{"formula": "CuAl3P2S2", "sg": "P-4m2", "xc": "PBEsol+U+SOC", "remark": "doubtful", "mean electron effective mass [electron masses]": 0.45}
{"formula": "LiUO3", "sg": "R-3c", "xc": "DFT (r2SCAN)", "mean electron effective mass [electron masses]": 1.62}